Calculated properties

| crystal | symmetry | system | theory | remark | result |
|---|---|---|---|---|---|
| amorphous indium gallium oxide (In:Ga = 1:1 in atomic ratio) with interstitial hydrogen | - | charge +1 (hydroxyl), O–Ga bond lengths 1.87 and 1.88 Å, H to next O 1.57 Å | DFT (r2SCAN) | a learned potential made the glass; this method's wavenumbers just missed their lab check | O-H stretching vibration wavenumber without anharmonic correction 2770 cm^-1; d_O-H 1.014 angstrom; QTAIM charge of H 0.64 e |
| V_O in a-In-Ga-Zn-O (In:Ga:Zn = 5:1:6) | - | S3 (162-atom structural model) | DFT (r2SCAN) | a learned potential made the glass; not checked against measurements; the RPA puts such levels lower in energy; the neutral vacancy may ionise in a larger cell | E$_{CBM}$ − ε(+2/0), each charge state in its own ground-state site -0.67 eV |
| monoclinic gallium oxide | - | V$_\text{Ga}$-mediated Zn$_\text{Ga}$ diffusion, path: the lowest for long-range travel along one line, charge -4 | DFT-PBEsol | the pair may not be bound; not checked against measurements | migration energy barrier 1.99 eV |
| β-Si$_{3}$N$_{4}$(0001) surface terminated with 6.0 NH$_{2}$ and 6.0 NH per nm² | - | band of the bend of NH bonded to two Si (the 2nd highest in wavenumber of 4 such; one mode per cell) at the reacting site before the step N-HfCl3* + NH3 → N-HfCl2(NH2)* + HCl (earlier: HfCl4 binds at N-H and loses Cl as HCl), cell area 1.5 nm² | DFT-PBEsol | not checked against measurements | infrared intensity per cell for polarization perpendicular to the surface 6.5 km/mol |
| orthorhombic PdSi (palladium monosilicide) | Pnma | Pd lattice sites left vacant at random, defect-to-lattice-site ratio 6.2:100, corresponding to 12% of the palladium positions | DFT-PBEsol | a cell changed shape, which a film might not allow | mass per unit volume 7.19 g/cm^3; relative volume difference from the pristine crystal with the same number of sites (uncertain by 0.5 percentage points or more) -3.7 % |
| reaction cyclo[CH(SiH$_{2}$)CHCHCHCH]* → (Cp)* + SiH$_{2}$* on Si-terminated CoSi$_{2}$(111) | - | - | optB88-vdW//rev-vdW-DF2 | the same calculation in rev-vdW-DF2 missed its lab check | reaction barrier measured from the adsorbed reactant 0.32 eV |
| the aqueous oxidation of the Si-Si bond of SiH(SiH3)F-SiH3 (a cluster model of silicon) by peracetic acid | - | 3 further explicit waters, etchant at 1 mol/L, multistep oxidation | ωB97M-V/C-PCM//B3LYP-D4 | this method missed its lab check | free energy of activation ΔG$_{act}$ (25 °C, max. rise from reactants or any prior minimum) 90.4 kJ mol⁻¹; log10 of the pseudo-first-order Eyring rate constant per bond in s⁻¹ at 25 °C and 1 mol/L etchant -3.0 |
| the gas-phase reaction Ti(C5Me5)F3 → Ti(C5Me5)F2 + F | - | - | a collision-limit estimate on CCSD(T)//PBE0-D3(BJ) | not checked against measurements | upper-limit estimate of log10(k$_{∞}$ / s⁻¹) at T = 200 °C -42.1; upper-limit estimate of log10(k$_{∞}$ / s⁻¹) at T = 300 °C -31.7; upper-limit estimate of log10(k$_{∞}$ / s⁻¹) at T = 400 °C -24.4 |